Computed values

DFT-HSE06 run on InGeO3(10-10) surface [P-31m], 18.5 Å thin film finished: ⟨dNN⟩ = 1.852 angstrom, film thickness measured between the outermost atomic centers = 16.80 angstrom, minimum interatomic distance = 1.775 angstrom
DFT-PBEsol run on YZr5Ti6Ir6 [Cm], middle dopant pair (remark: doubtful: the cell, or its vacuum, may be too small for this result) finished: pair interaction energy E_int (negative values indicate attraction) = -0.019 eV
GAM run on YbHg2 [P6/mmm], (10-11) surface, 10.6 Å film finished: E_vac − EF = 3.38 eV
DFT-HSE06 run on Hf3Ge [P1], neutral Hf vacancy (next to 3 Ge and 10 Hf), 32-atom supercell finished: DOS within ~0.4 eV of EF = 0.636 states/eV per atom
r2SCAN+SOC run on ZrMnFeP2 [I-4m2], Sc substituting for Zr, 1 in 5 finished: DOS within ~0.4 eV of EF = 0.534 states/eV per atom
DFT-r2SCAN run on Ir3Si(101) surface [I4/mcm], 4.4 Å thin film finished: ⟨dNN⟩ = 2.397 angstrom, film thickness measured between the outermost atomic centers = 2.380 angstrom, minimum interatomic distance = 2.372 angstrom
DFT-HSE06 run on Ir8Rh(100) surface [I4/mmm], 8.1 Å thin film (remark: doubtful: it includes the strain energy of another functional's geometry) finished: γ_surf = 3.35 J/m^2
DFT-PBEsol run on HfSn2S2Te3Se [P1] (remark: doubtful: it includes the strain energy of another functional's geometry) finished: ΔEf = -0.48 eV per atom
DFT (LDA) run on SnS2 [R-3m], Mn-for-Sn substitution (site 2 of 2), 1/12 substitution finished: M_tot per cell = 3 μ_B, highest spin moment of any atom = 2.962 μ_B
MACE-MPA-0 (machine-learned potential) run on AuNiSb [F-43m] finished: ΔEf = -0.10 eV per atom
DFT-r2SCAN run on cubic In2O3, Mn-for-In substitution (site 1 of 2), 1/16 substitution finished: computed largest Eg near the Fermi energy = 1.343 eV, computed HOMO-LUMO energy gap ΔEHL = 0.243 eV [expt.: undoped In2O3 (cubic, Ia-3): band gap 2.8 eV]
DFT-HSE06 run on Cd5SSe2Te2(010) surface [Cm], 4.4 Å thin film finished: γ_surf = 0.22 J/m^2
DFT-r2SCAN run on Ga3Al2NP4 [Cm] finished: CBM effective mass = 0.19 m_e
r2SCAN+SOC run on MgTiTa [P4/nmm], Sc-for-Ta substitution, 1/8 substitution finished: DOS within ~0.4 eV of EF = 0.961 states/eV per atom
HISS run on Hf2MoO6 [C2/m] (remark: doubtful: the cells may differ in a second way, such as a distortion that only some of them made, so their differences needn't come from the stated change) finished: computed largest Eg near the Fermi energy = 1.865 eV, computed HOMO-LUMO energy gap ΔEHL = 1.865 eV
r2SCAN+rVV10 run on TiAuAl(110) surface [I4mm], 8.3 Å thin film (remark: doubtful: it includes the strain energy of another functional's geometry) finished: γ_surf = 1.76 J/m^2